Simulation summary

Task: estimate the RPA@r²SCAN result for KRuO₃ (Pm-3m).
Answer: formation energy -1.21 eV/atom

Q: What does HSE06+D3(BJ) give for C₁₄H₁₂N₂Se₄ (P-1)?
A: The calculated band gap is 0.00 eV.

Q: What does G0W0+BSE give for NaHCl2 (Pnnm) (+4.5% uniaxial strain along [010])?
A: The binding energy of the lowest direct exciton is 1.012 eV, the energy of the lowest bright exciton is 7.261 eV and the refractive index at 589 nm with excitons is 1.641.

Task: estimate the PBEsol result for Ca₂TcO₄ (I4/mmm).
Answer: density of states within about 0.2 eV of the Fermi level 0.288 states/eV per atom

Q: What does PBEsol+U give for TbPdC2 (Amm2) (on the lattice of TbNiC2)?
A: The density of states within about 0.2 eV of the Fermi level is 0.275 states/eV per atom, the mean Fermi velocity is 4.181 10⁵ m/s, the spin polarisation near the Fermi level is 18.67 % and the largest spin moment on one atom is 5.945 μB.

Q: What does vdW-DF2 give for Pt₃ZrO (Pm-3m) (lattice fixed to that of Ti₃ZrO)?
A: The bulk modulus is 209 GPa.

Q: What does r²SCAN give for MgAl2O4 (R3m)?
A: The electron effective mass is 0.43 m_e.

Task: estimate the rev-vdW-DF2 result for SO4 (C2/c).
Answer: largest spin moment on one atom 0.440 μB

Q: What does SevenNet-l3i5 (machine-learned potential) give for SrSbAsO₆ (P312) (remark: without LO-TO splitting)?
A: The highest zone-center phonon is 666 cm-1.

Q: What does r²SCAN give for Cr5Co (Cmmm) (remark: doubtful)?
A: The magnetic moment is 0.52 μB/atom.

Task: estimate the r²SCAN+D3(BJ) result for C5H12O4 (I-4) (at 4 GPa).
Answer: hole mass (harmonic mean over directions) 2.120 m_e

Task: estimate the HSE06 result for Y6Ga2O (Fm-3m).
Answer: calculated band gap 0.00 eV

Task: estimate the optB88-vdW result for In3Se2S (P3m1) (remark: doubtful: it includes the strain energy of another functional's geometry).
Answer: formation energy -0.57 eV/atom

Q: What does r²SCAN+SOC give for Mg4IrAuIn2 (P-6m2)?
A: The density of states within about 0.2 eV of the Fermi level is 0.348 states/eV per atom.

Task: estimate the SevenNet-0 (machine-learned potential) result for ordered Sr₀.₅Ca₀.₅HfO₃ (P4/mmm).
Answer: formation energy -3.34 eV/atom

Task: estimate the PBEsol result for Mg7Zn (P-6m2) (-0.5% uniaxial strain along [1-100]) (remark: doubtful).
Answer: density of states within about 0.2 eV of the Fermi level 0.331 states/eV per atom

Task: estimate the mBJ result for 10H-ZnS (P63mc) (+0.75% shear strain between [11-20] and [1-100]).
Answer: calculated band gap 3.74 eV
In the lab, unstrained ZnS (phase not stated) shows a band gap of 3.67 eV.

Q: What does LDA give for KOsF₆ (potassium hexafluoroosmate(V)) (R-3)?
A: The calculated band gap is 0.79 eV.

Task: estimate the HSE06+D3 result for InGaAl₄Se₆ (Cm) (+1.12% shear, axes [010] and [001]).
Answer: calculated band gap 2.40 eV

Q: What does mBEEF give for BaPb3O4 (Cmmm) (remark: doubtful)?
A: The hole mass (harmonic mean over directions) is 0.181 m_e.

Task: estimate the r²SCAN result for WNb₄ (C2/m) (lattice fixed to that of WMo₄).
Answer: mean distance to the nearest neighbour 2.713 Å and mean distance from the Nb site to its 8 nearest neighbours 2.737 Å

Q: What does r²SCAN give for ordered CdSe₀.₂Te₀.₈ (I-4m2)?
A: The elastic constant C13 is 36.56 GPa, the elastic constant C33 is 52.54 GPa, the elastic constant C44 is 20.02 GPa, the Poisson's ratio (Hill average) is 0.349, the longitudinal speed of sound in a polycrystal is 3.295 km/s and the transverse speed of sound in a polycrystal is 1.588 km/s.

Task: estimate the HSE06 result for SrAuBi (I4₁md) (remark: doubtful: it includes the strain energy of another functional's geometry).
Answer: energy relative to the P-6m2 structure 39.47 meV/atom

Q: What does HSE06 give for ordered Lu₂In₀.₅Ga₀.₅N (P-6m2) (lattice fixed to that of Y₄InGaN₂)?
A: The elastic constant C33 is 149.8 GPa, the elastic constant C44 is 55.31 GPa, the Poisson's ratio (Hill average) is 0.189, the longitudinal speed of sound in a polycrystal is 4.023 km/s, the transverse speed of sound in a polycrystal is 2.492 km/s and the elastic Debye temperature is 299.1 K.